DFT results

Task: estimate the ωB97M-V//ωB97X-D3(BJ) result for rearranged RuH<sub>2</sub>(PF<sub>3</sub>)<sub>3</sub>⁺ → RuH(PF<sub>3</sub>)<sub>3</sub>⁺ + H (gas phase) (remark: not checked against measurements).
Answer: dissociation energy D_0 2.29 eV

Task: estimate the ωB97M-V//ωB97X-D3(BJ) result for the gas-phase dissociative ionization e⁻ + SnMe3(CH2Ph) → SnMe3⁺ + CH2Ph + 2 e⁻ (remark: not checked against measurements).
Answer: 0 K thermochemical threshold energy 8.85 eV

Task: estimate the DFT (PBEsol) result for tetragonal (P42/nmc) ZrO2 (clamped to the polar phase's (011) plane at +1% biaxial strain, in its own lowest orientation) (remark: not checked against measurements).
Answer: average high-frequency dielectric constant ε<sub>∞</sub> 5.52

Q: What does rev-vdW-DF2 give for solid Al(C17H32N3)(Me)2 (C17H32N3 has SMILES CCN(CC)C(=NC1CCCCC1)[N-]C1CCCCC1) (molecular crystal, space group C2/c, 2 formula units per primitive cell)?
A: The volumetric mass density is 1.094 g/cm^3, the unique-axis lattice constant is 10.434 Å and the wavenumber of the softest optical mode at Γ is 24 cm⁻¹.

Task: estimate the rev-vdW-DF2 result for Al/Co-terminated CoAl(110): Al(Me-amd)(CH<sub>3</sub>)<sub>2</sub>* -> Al(CH<sub>3</sub>)<sub>2</sub>* + Me-amd* (Me-amd: N,N'-dimethylacetamidinate) (remark: this method missed its lab check; a bond is so stretched that an adsorbate may be little more than its pieces; the barrier may be far too high, as the path may not begin at the reactant's lowest pose).
Answer: activation energy from the adsorbed reactant 0.47 eV

Q: What does RPBE on rescaled r2SCAN geometries give for a free-standing 1.26 nm diameter [100] nanowire of Mo (space group Im-3m) (25 atoms per repeat)?
A: The N(E<sub>F</sub>) is 1.12 states/(eV atom).

Q: What does PBEsol (partly with r2SCAN force constants) + T-matrix and Boltzmann transport give for B at an interstitial site in w-AlN (defects of charge +3, no scattering by free electrons or holes, mean over crystal directions) (remark: the same calculation in r2SCAN missed its lab check on dopants that give free carriers; the defect's scattering is probably a little low; from a small supercell, whose images affect the defect strongly)?
A: The κ<sub>L</sub> at 300 K with 1 × 10¹⁷ defects/cm³ is 312 W/(m K), the k<sub>L</sub> (300 K, defect conc. 1e18 cm⁻³) is 303 W/(m K), the 300 K lattice thermal conductivity at a defect density of 1E19 cm-3 is 244 W/(m K), the lattice thermal conductivity (LTC) with 1 × 10^20 defects/cm^3 at T = 300 K is 118 W/(m K) and the κ<sub>lat</sub>(300 K) at a defect concentration of 1×10²¹ cm⁻³ is 41.9 W/(m K).

Q: What does r2SCAN meta-GGA give for an O atom (bonded to 1 In, 1 Ga and 2 Zn; 2.79 Å from the defect) at an O vacancy (charge 0; the missing O was bonded to 3 Ga; nearest metals Ga at 1.6 Å, Ga at 1.8 Å, Ga at 2.4 Å, Zn at 2.7 Å and Ga at 3.5 Å) in a-In–Ga–Zn–O with cation ratio In:Ga:Zn = 1:2:1 (remark: not checked against measurements; a learned potential made the glass; with the core hole its sign may differ)?
A: The O 1s binding energy shift without final-state effects, relative to the O average in the defect-free film is 0.22 eV and the O 1s binding energy shift in the initial-state approximation, relative to the same atom without the defect is 0.10 eV.